Calculated properties

Within PBE0-D3(BJ)//ωB97X-D3(BJ), gaseous Si(OH)(OMe)2 (name: hydroxodimethoxosilicon) (remark: not checked against measurements) is found to have an IP_vert of 7.85 eV, an IE_ad of 6.36 eV, an EA_v of 0.46 eV, an adiabatic electron affinity of 1.28 eV and a negative-ion vertical detachment energy of 2.27 eV.

Within CCSD(T)//ωB97X-D3(BJ), gaseous SbH2(NEtMe) (name: (ethylmethylamido)dihydridoantimony) (remark: not checked against measurements) is found to have an IP_vert of 8.21 eV.

gaseous In(OEt)3 (name: triethoxoindium) was studied in ωB97M-V//ωB97X-D3(BJ) (remark: not checked against measurements), where its IP_vert equals 9.63 eV, its IE_ad equals 8.63 eV, its adiabatic electron affinity equals 1.49 eV and its negative-ion vertical detachment energy equals 2.77 eV.

Within CCSD(T)//ωB97X-D3(BJ), gaseous PbBr2 (name: lead dibromide) (remark: not checked against measurements) is found to have an IP_vert of 9.77 eV, an IE_ad of 9.39 eV, an EA_v of 1.61 eV, an adiabatic electron affinity of 1.87 eV and a negative-ion vertical detachment energy of 1.99 eV.

gaseous Ta(O)Me (name: methyloxotantalum) was studied in ωB97M-V//ωB97X-D3(BJ) (remark: not checked against measurements; spin-contaminated), where its IP_vert equals 7.47 eV, its IE_ad equals 7.37 eV, its EA_v equals 1.14 eV and its adiabatic electron affinity equals 1.25 eV.

Within r²SCAN-D4//ωB97X-D3(BJ), gaseous Mo(Me-amd)2 (name: bis(N,N'-dimethylacetamidinato)molybdenum) (remark: not checked against measurements) is found to have an IP_vert of 5.50 eV and an IE_ad of 5.31 eV.

Within PBE0-D3(BJ)//ωB97X-D3(BJ), gaseous Se(iPr)Cl (name: chloro(isopropyl)selenium) (remark: not checked against measurements) is found to have an IP_vert of 8.49 eV, an IE_ad of 8.38 eV, an EA_v of 0.16 eV, an adiabatic electron affinity of 1.46 eV and a negative-ion vertical detachment energy of 2.87 eV.

gaseous B(SiH3)2 (name: bis(silyl)boron) was studied in PBE0-D3(BJ)//ωB97X-D3(BJ) (remark: not checked against measurements), where its IP_vert equals 7.61 eV, its IE_ad equals 7.36 eV, its EA_v equals 1.33 eV, its adiabatic electron affinity equals 1.71 eV and its negative-ion vertical detachment energy equals 1.94 eV.

Within r²SCAN-D4//ωB97X-D3(BJ), gaseous SnCl3Br (name: bromotrichlorotin) (remark: not checked against measurements) is found to have an IP_vert of 10.84 eV, an IE_ad of 10.62 eV, an EA_v of 1.47 eV, an adiabatic electron affinity of 2.66 eV and a negative-ion vertical detachment energy of 3.63 eV.

gaseous AlHEt (name: ethylhydridoaluminium) was studied in B2GP-PLYP-D3(BJ)//ωB97X-D3(BJ) (remark: not checked against measurements), where its IP_vert equals 7.26 eV, its EA_v equals 0.56 eV, its adiabatic electron affinity equals 0.88 eV and its negative-ion vertical detachment energy equals 1.14 eV.

gaseous Co(CO)2 (name: dicarbonylcobalt) was studied in CCSD(T)//ωB97X-D3(BJ) (remark: a large triples correction), where its IP_vert equals 7.28 eV and its IE_ad equals 7.15 eV.

gaseous Ni(EtCp) (name: (ethylcyclopentadienyl)nickel) was studied in r²SCAN-D4//ωB97X-D3(BJ), where its IP_vert equals 6.32 eV.

Within B2GP-PLYP-D3(BJ)//ωB97X-D3(BJ), gaseous BBr3(py) (name: tribromo(pyridine)boron) (remark: not checked against measurements) is found to have an IP_vert of 9.09 eV, an IE_ad of 8.66 eV, an EA_v of 0.94 eV, an adiabatic electron affinity of 1.37 eV and a negative-ion vertical detachment energy of 1.58 eV.

gaseous GeHEt3 (name: triethylgermane) was studied in r²SCAN-D4//ωB97X-D3(BJ) (remark: not checked against measurements), where its IP_vert equals 9.08 eV and its IE_ad equals 8.35 eV.

Within B2GP-PLYP-D3(BJ)//ωB97X-D3(BJ), gaseous InMe2(tBu) (name: (tert-butyl)dimethylindium) (remark: not checked against measurements) is found to have an IP_vert of 7.94 eV, an IE_ad of 7.00 eV, an adiabatic electron affinity of 0.38 eV and a negative-ion vertical detachment energy of 1.07 eV.

Within r²SCAN-D4//ωB97X-D3(BJ), gaseous InMe2(SMe) (name: (methanethiolato)dimethylindium) (remark: not checked against measurements) is found to have an IP_vert of 8.43 eV, an IE_ad of 7.90 eV, an adiabatic electron affinity of 0.65 eV and a negative-ion vertical detachment energy of 1.40 eV.

gaseous GeCl2I (name: dichloroiodogermyl radical) was studied in r²SCAN-D4//ωB97X-D3(BJ) (remark: not checked against measurements), where its IP_vert equals 9.05 eV, its IE_ad equals 8.23 eV and its adiabatic electron affinity equals 3.69 eV.

Within r²SCAN-D4//ωB97X-D3(BJ), gaseous InMe2(NHMe) (name: dimethyl(methylamido)indium) (remark: not checked against measurements) is found to have an IP_vert of 7.79 eV, an IE_ad of 7.16 eV, an adiabatic electron affinity of 0.34 eV and a negative-ion vertical detachment energy of 0.98 eV.

Within B2GP-PLYP-D3(BJ)//ωB97X-D3(BJ), gaseous InMe3 (name: trimethylindium (TMIn)) (remark: not checked against measurements) is found to have an IP_vert of 8.97 eV, an IE_ad of 7.95 eV, an adiabatic electron affinity of 0.20 eV and a negative-ion vertical detachment energy of 0.92 eV.

gaseous GeOI2 (name: diiodooxogermanium) was studied in B2GP-PLYP-D3(BJ)//ωB97X-D3(BJ), where its IP_vert equals 10.04 eV.

Within ωB97M-V//ωB97X-D3(BJ), gaseous InMe2(dmae) (name: (2-dimethylaminoethoxo)dimethylindium) (remark: not checked against measurements) is found to have an IP_vert of 8.25 eV and an IE_ad of 7.79 eV.

gaseous Co(C2H4) (name: (ethylene)cobalt) was studied in PBE0-D3(BJ)//ωB97X-D3(BJ) (remark: not checked against measurements; the double hybrid and the other functionals disagree; a ground state's spin is unsure), where its IP_vert equals 6.07 eV.

Within ωB97M-V//ωB97X-D3(BJ), gaseous InCl2(OEt) (name: dichloro(ethoxo)indium) (remark: not checked against measurements) is found to have an IP_vert of 10.24 eV, an EA_v of 0.71 eV, an adiabatic electron affinity of 2.11 eV and a negative-ion vertical detachment energy of 3.27 eV.

gaseous MnI(CO)3 (name: tricarbonyliodomanganese) was studied in B2GP-PLYP-D3(BJ)//ωB97X-D3(BJ) (remark: not checked against measurements; the double hybrid and the other functionals disagree; a ground state's spin is unsure), where its IP_vert equals 9.62 eV.

gaseous AlH2(OtBu) (name: (tert-butoxo)dihydridoaluminium) was studied in r²SCAN-D4//ωB97X-D3(BJ) (remark: not checked against measurements), where its IP_vert equals 9.43 eV and its IE_ad equals 8.95 eV.

Within CCSD(T)//ωB97X-D3(BJ), gaseous Ni(OH) (name: hydroxonickel) (remark: not checked against measurements; spin-contaminated) is found to have an IP_vert of 8.49 eV, an IE_ad of 8.35 eV and an EA_v of 1.10 eV.

gaseous SiCl(OH) (name: chloro(hydroxo)silicon) was studied in B2GP-PLYP-D3(BJ)//ωB97X-D3(BJ) (remark: not checked against measurements), where its IP_vert equals 10.02 eV, its IE_ad equals 9.31 eV, its EA_v equals 0.12 eV, its adiabatic electron affinity equals 0.40 eV and its negative-ion vertical detachment energy equals 0.66 eV.

Within B2GP-PLYP-D3(BJ)//ωB97X-D3(BJ), gaseous CH3CF2 (name: 1,1-difluoroethyl radical) (remark: not checked against measurements) is found to have an IP_vert of 9.23 eV and a negative-ion vertical detachment energy of 1.60 eV.

gaseous FeI2 (name: iron diiodide) was studied in PBE0-D3(BJ)//ωB97X-D3(BJ) (remark: not checked against measurements), where its IP_vert equals 9.09 eV and its adiabatic electron affinity equals 2.24 eV.

gaseous CF3COF (name: trifluoroacetyl fluoride) was studied in ωB97M-V//ωB97X-D3(BJ), where its IP_vert equals 12.89 eV, its IE_ad equals 12.19 eV and its adiabatic electron affinity equals 0.51 eV.

Within B2GP-PLYP-D3(BJ)//ωB97X-D3(BJ), gaseous Pt(acac) (name: (acetylacetonato)platinum) (remark: not checked against measurements) is found to have an IP_vert of 7.41 eV, an IE_ad of 6.99 eV, an EA_v of 0.92 eV, an adiabatic electron affinity of 1.18 eV and a negative-ion vertical detachment energy of 1.63 eV.

Within PBE0-D3(BJ)//ωB97X-D3(BJ), gaseous SF3Cl (name: chlorotrifluorosulfur) (remark: not checked against measurements) is found to have an IP_vert of 11.98 eV, an IE_ad (cation made up of loosely associated fragments) of 10.44 eV, an EA_v of 0.58 eV and a negative-ion vertical detachment energy of 4.30 eV.